Calculated properties

At the DFT (r2SCAN) level, the (110) surface of pyrite-type magnesium fluoride (terminated by F over Mg2F2) shows an ESS − EV (filled surface states) of 0.83 eV, an energy of the lowest unoccupied surface state below the CBM of 0.23 eV and an isotropic surface stress f (tensile positive) of 0.8 N/m.

At the DFT (r2SCAN) level, the (001) surface of Ca3VN3 [Cmcm] (terminated by Ca3VN3 over Ca3VN3) shows an ESS − EV (filled surface states) of 0.39 eV and an isotropic surface stress f (tensile positive) of 1.5 N/m.

At the DFT (r2SCAN) level, the (001) surface of SrCu2F8 [I422] (terminated by half a plane of Cu over 4 F) shows an ESS − EV (filled surface states) of 0.35 eV and an isotropic surface stress f (tensile positive) of -1.0 N/m.

According to DFT (r2SCAN), the (10-11) surface of BaBi2O6 [P-31m] (terminated by O over O and Bi) has an ESS − EV (filled surface states) of 0.50 eV and an isotropic surface stress f (tensile positive) of 0.7 N/m.

At the r2SCAN+U level, the (10-14) surface of AlCrF6 [R-3] (ending in 2 F over AlCrF2) shows an ESS − EV (filled surface states) of 0.88 eV, an energy of the lowest unoccupied surface state below the CBM of 0.25 eV and an isotropic surface stress f (tensile positive) of 0.2 N/m.

At the r2SCAN+rVV10 level, the (010) surface of Y5GaS9 [P-1] (terminated by half a plane of S over S) shows an ESS − EV (filled surface states) of 0.47 eV and an isotropic surface stress f (tensile positive) of 0.9 N/m.

At the DFT (r2SCAN) level, the (11-20) surface of Mn2GaCr3Se8 [R-3m] (terminated by half a plane of Se over half a plane of Cr, half a plane of Se and Mn2GaCrSe4) shows an ESS − EV (filled surface states) of 0.23 eV and an isotropic surface stress f (tensile positive) of 0.3 N/m.

According to r2SCAN+rVV10, the (-113) surface of C26H22Bi2Br6S4 [P-1] (terminated by Br (out of H4Br) over H, H2S, 4 H (out of H4Br) and 2 C) has an ESS − EV (filled surface states) of 0.44 eV, an energy of the lowest unoccupied surface state below the CBM of 0.21 eV and an isotropic surface stress f (tensile positive) of 0.1 N/m.

At the DFT (r2SCAN) level, the (100) surface of zinc tantalate [Imm2] (terminated by 2 O over ZnTa2O2) shows an ESS − EV (filled surface states) of 0.18 eV and an isotropic surface stress f (tensile positive) of 1.2 N/m.

At the DFT (r2SCAN) level, the (110) surface of scandium fluoride [Pm-3m] (terminated by half a plane of F over ScF) shows an ESS − EV (filled surface states) of 1.21 eV and an isotropic surface stress f (tensile positive) of -0.9 N/m.

According to DFT (r2SCAN), the (210) surface of KBaAsO4 [Pnma] (ending in O over O) has an ESS − EV (filled surface states) of 0.40 eV and an isotropic surface stress f (tensile positive) of 0.2 N/m.

According to r2SCAN+rVV10, the (001) surface of AgMg2AlSe4 [I-42m] (terminated by half a plane of Mg over 2 Se) has an ESS − EV (filled surface states) of 0.63 eV and an isotropic surface stress f (tensile positive) of -0.5 N/m.

According to r2SCAN+rVV10, the (010) surface of SrCaZnSbAs [Cmc21] (terminated by Sr over As) has an ESS − EV (filled surface states) of 0.11 eV, an energy of the lowest unoccupied surface state below the CBM of 0.38 eV and an isotropic surface stress f (tensile positive) of 0.2 N/m.

According to DFT (r2SCAN), the (11-20) surface of CaTiTeO6 [P312] (ending in 2 O over O) has an ESS − EV (filled surface states) of 0.38 eV and an isotropic surface stress f (tensile positive) of 0.9 N/m.

At the r2SCAN+U level, the (100) surface of samarium cobaltite [Pnma] (terminated by 2 O over Sm) (remark: 4f levels left out) shows an ESS − EV (filled surface states) of 0.49 eV and an isotropic surface stress f (tensile positive) of 0.4 N/m.

At the DFT (r2SCAN) level, the (001) surface of Ba2NdBiO6 [C2/m] (ending in half a plane of Bi over 2 O) (remark: 4f levels left out) shows an ESS − EV (filled surface states) of 0.72 eV and an isotropic surface stress f (tensile positive) of 0.5 N/m.